crystal  space group  theory  result
Zr2Nb3W  No. 166  DFT (r2SCAN)  electronic density of states N(E_F) with SO coupling 1.52 per eV per atom; spin-orbit-corrected cohesive energy E_coh 6.28 eV/atom
ScZr2Ni3  P4/mmm  DFT (r2SCAN)  ω_p 5.23 eV; rms electron group velocity at E_F 4.35 ×10⁵ m/s; ρλ 8.25 ×10⁻¹⁶ Ω m²; minimum plasma frequency 4.26 eV; ħω_p (max) 5.65 eV; product of resistivity and electron mean free path along the most favourable axis 7.17 ×10⁻¹⁶ Ω m²
C6H12MnN8O4  No. 2  r²SCAN+rVV10 shifted to the HSE06 gap  long-wavelength limit of the optical refractive index n_∞ 1.92; electronic part of the relative permittivity (ε_el) 3.68; refractive index n (λ = 589 nm) 2.34; optical birefringence (λ → ∞) 0.505; birefringence Δn at 589 nm 1.355; direct absorption edge (α = 1 μm⁻¹) 2.20 eV
C24H20Cl2CuN4O4  No. 2  r²SCAN+rVV10  average volume per atom 9.5 Å³ per atom